Calculations on LiPt in Pm$\bar{3}$m with r2SCAN+rVV10 yield a formation energy of -0.47 eV/atom.

With r2SCAN+rVV10, we obtain for a LiNiIn$_2$(110) slab in Fm$\bar{3}$m (no spin) a surface energy of 0.95 J/m2.

Calculations on SrMgP$_2$O$_7$ in P2$_1$ with r2SCAN+rVV10 yield a density of 3.43 g/cm³ and a cohesive energy of 5.71 eV/atom.

With PET-MAD, by classical dynamics, we obtain for KCu$_3$S$_2$ in C2/m (element: Cu, temperature: 600, vacancies: 0) (remark: an upper limit) a log10 of Cu's tracer diffusion coefficient (or its upper limit) at 600 K in the perfect crystal, in dynamics under a universal potential of -7.90 cm²/s and a log10 of Cu's ionic conductivity (or its upper limit) at 600 K in the perfect crystal, in dynamics under a universal potential of -2.76 S/cm.